First-principles data

We ran RPA@PBEsol//r2SCAN+rVV10 on MeNH2 adsorbed on α-cristobalite SiO2(101) with 4.9 single silanols per nm² (not dissociated, surface concentration 0.61E14 cm-2) (remark: the same calculation in CCSD(T)-corrected RPA+rSE missed its lab check) and found that its adsorbate binding energy E$_{b}$ (more negative = stronger binding) is -0.71 eV. When the breaking of the Si-O bond in a cluster model of SiO$_{2}$, Si(OSiH$_{3}$)F$_{2}$-OSiH$_{3}$, on reaction with H$_{3}$PO$_{4}$ in the aqueous phase (with 3 extra explicit water molecules and 1 M etchant, via an associative route) is calculated with ωB97M-V/C-PCM//B3LYP-D4 (remark: this method missed its lab check), the ΔG$_{RC}$ relative to isolated reactants (T = 25 °C) is 23.8 kJ/mol, the free-energy difference at 25 °C (first intermediate, an adduct, minus separated reactants) is 44.0 kJ/mol, the Gibbs free energy change from the separated reactants to the second intermediate, an adduct, at 25 °C is 56.9 kJ/mol, the Gibbs energy ΔG of the Si–O bond-breaking transition state TS3 at 25 °C referenced to infinitely separated reactants is 61.4 kJ/mol and the ΔG(separated reactants → product complex) at 25 °C is 53.2 kJ/mol. When alpha-NbPd$_{3}$ (monocrystalline with (101) top facet, current flow along [010], zero surface specularity) is calculated with r2SCAN + a Boltzmann size-effect model (remark: not checked against measurements; its bulk resistivity comes from a calculation that missed its lab check), the ρ(295 K) of a square wire, w = h = 5 nm is 29.9 μΩ·cm, the ρ(295 K) of a square wire, w = h = 10 nm is 21.0 μΩ·cm and the ρ(295 K) of a square wire, w = h = 20 nm is 16.2 μΩ·cm. We ran PBEsol ΔSCF on r2SCAN+rVV10 geometries on a surface O atom (bonded to 5 Al; 2.2 Å below the adsorbate-free surface's top heavy atom; one of 3 alike) beside intact adsorbed hexafluorobutadiene on bare alpha-Al$_{2}$O$_{3}$ (0001) (at a coverage of 0.73/nm²) (remark: its lab check passed, but had no case like this) and found that its O 1s binding energy (referenced to the vacuum level of the adsorbate-free surface, calibrated to one measured line) is 535.93 eV and its O 1s binding energy shift relative to the substrate peak is 0.46 eV. When SiHI$_{2}$ on Si-terminated NbSi$_{2}$(10$\bar{1}$2) with 6.5 Br atoms per nm² preadsorbed (1.53 nm² surface supercell) is calculated with rev-vdW-DF2 (remark: this method missed its lab check on clean surfaces; the surface itself rearranges; the layer rearranges into a higher form than its reference, and a lower one may exist; an adsorbed state may be short-lived), the ΔΔE_ads vs. clean surface (positive = weaker binding) is 1.24 eV. We ran r2SCAN + Landauer transport on the H-decorated Σ3(112)/[1$\bar{1}$0] STGB in fcc-Cu (interstitial segregant, 6.39 atoms/nm² of boundary) (remark: this method missed its lab check on pure metals' clean boundaries; the solute changed the boundary's structure; may not be converged) and found that its segregation-induced change in GB specific resistance is 0.174 fΩ m², its Sharvin-corrected specific resistance is 0.279 fΩ m², its average probability of electron reflection is 23.9 % and its Landauer conductance per unit area is 0.8573 ×10¹⁵ S/m². When the CsCl-type NiAl(110) / N-terminated rock-salt TaN(111) (7 atomic planes) / CsCl-type NiAl(110) junction (stacking sequence from the bottom, 8:11:8 surface-cell match, coherency strain at most 2.4%, relative azimuthal rotation of close-packed rows between neighbours 8° then 8°) is calculated with RPBE (remark: the same calculation in r2SCAN missed its lab check; an idealized interface; a lower structure may exist), the W$_{ad}$ (TaN/upper NiAl) is 0.74 J m-2. We ran r²SCAN on an O atom (neighbours Zn at 1.92 Å (which has 4 O), Zn at 2.08 Å (5 O), Zn at 2.14 Å (5 O), In at 2.19 Å (6 O); 2.4 Å from the defect) at interstitial H (charge 0; as H on metal; nearest metals Zn at 1.8 Å, Zn at 1.8 Å, Zn at 1.8 Å, In at 2.9 Å and Zn at 3.3 Å) in amorphous In-Ga-Zn oxide (In:Ga:Zn = 5:1:6) (remark: a learned potential made the glass; the structure isn't a minimum in HSE06; this form is never the stable one in HSE06) and found that its oxygen-17 isotropic hyperfine coupling (HFC) is -22.9 MHz, its principal ¹⁷O hyperfine coupling constant of smallest magnitude is -2.3 MHz, its ¹⁷O hyperfine coupling A$_{yy}$ (intermediate-magnitude principal value) is -2.8 MHz and its principal ¹⁷O hyperfine coupling constant of largest magnitude is -63.7 MHz. When a Ga atom (bonded to 4 O; 3.00 Å from the defect) at an O vacancy holding one H (charge -1; as H on metal; the missing O was bonded to 2 In and 1 Zn; nearest metals Zn at 1.7 Å, In at 1.7 Å, In at 2.3 Å, Zn at 3.2 Å and In at 3.3 Å) in InGaZnO$_{4}$ in a low-density amorphous state at 5.53 g/cm³ is calculated with LAK on r2SCAN geometries (remark: such values missed their lab check; a learned potential made the glass; metals trap two of the electrons, and in HSE06 such forms are almost never as stable as charge +1), the C_Q (e²qQ/h) of ⁷¹Ga is 21.0 MHz. When the homogeneous gas reaction in which NbF$_{5}$ and SiH$_{2}$Cl$_{2}$ swap ligands to yield NbClF$_{4}$ and SiH$_{2}$ClF is calculated with transition-state theory with Eckart tunneling on PBE0-D3(BJ)//ωB97X-D3(BJ) (remark: not checked against measurements), the log10 of the bimolecular rate constant in cm³/(molecule·s) at 100 °C (high-pressure limit) is -21.4, the log10 of the bimolecular rate constant in cm³/(molecule·s) at 200 °C (high-pressure limit) is -20.0, the log10 of the bimolecular rate constant in cm³/(molecule·s) at 300 °C (high-pressure limit) is -19.0 and the log10 of the bimolecular rate constant in cm³/(molecule·s) at 400 °C (high-pressure limit) is -18.2. We ran r²SCAN on Ti-doped polar orthorhombic Hf$_{0.5}$Zr$_{0.5}$O$_{2}$ (Pca2₁) with Ti on 6.25% of cation sites ((001) layer under equibiaxial strain of -1%, one Hf$_{15}$Zr$_{15}$Ti$_{2}$O$_{64}$ special quasi-random cell, domain-wall-free switching through Pbcm with oxygen displaced across the cation layers) (remark: the same calculation in r2SCAN+rVV10 missed its lab check; real films switch at far lower fields) and found that its forward intrinsic coercive field (maximum-slope estimate from the switching path) is 15.7 MV/cm and its intrinsic coercive field from the maximum slope of the switching path, backward is 15.8 MV/cm. We ran r2SCAN with semicore states on a Zn atom (bonded to 4 O at 1.93 to 2.22 Å) in amorphous InGaZnO_x (In/Ga/Zn molar ratio 1/3/6) (quenched sample no. 4, free of defects) (remark: such values missed their lab check; a learned potential made the glass) and found that its ⁶⁷Zn quadrupole coupling C_Q (eQV_zz/h) is 38.7 MHz. We ran B2GP-PLYP-D3(BJ)//ωB97X-D3(BJ) on the dissociative attachment process e + TiBr$_{3}$ → Br + TiBr$_{2}$⁻ in the gas phase (remark: not checked against measurements; a ground state's spin is unsure) and found that its thermochemical reaction threshold ΔE(0 K) is 2.46 eV. We ran detailed balance with unit sticking on r2SCAN+rVV10//rev-vdW-DF2 on CH$_{3}$C(CH$_{3}$)NH surface species on a TaSi$_{2}$(10$\bar{1}$2) slab with silicon termination (remark: the same calculation in rev-vdW-DF2 missed its lab check on binding energies) and found that its desorption rate constant at 200 °C, log10(k/s⁻¹) is -0.4, its desorption rate constant at 300 °C, log10(k/s⁻¹) is 3.0 and its desorption rate constant at 400 °C, log10(k/s⁻¹) is 5.3. When the F$_{\mathrm{i}}$–F$_{\mathrm{i}}$ center in 4H-silicon carbide [P6$_{3}$mc] (4H polytype, charge -1, spin 1/2, about Cs symmetry, nucleus: Si with 4 C at 1.81 to 1.90 Å, 1.81 Å from the atom with the most spin, mean of 2 alike) is calculated with r2SCAN on HSE06 geometries (remark: this charge is never the stable one), the site spin magnetisation (Voronoi-cell integration) is 0.005 electrons. When a pair of neutral Cl and Ti atoms in vacuum (lowest electronic state found, relative to the separated-atom limit) is calculated with scalar-relativistic CCSD(T) (remark: not checked against measurements), the V(r = 1.1 Å) is 49.64 eV, the V(r = 1.2 Å) is 32.27 eV, the V(r = 1.3 Å) is 20.21 eV, the V(r = 1.4 Å) is 11.95 eV, the V(r = 1.5 Å) is 6.254 eV and the V(r = 1.8 Å) is -1.924 eV.